DFT results

When Be$_2$OTe in Cmmm is calculated with DFT (PBEsol) (remark: doubtful: the cell and its end members may not have kept one structure), the mixing enthalpy with respect to P42/mnm BeO and P42/mnm BeTe is 391.4 meV atom⁻¹.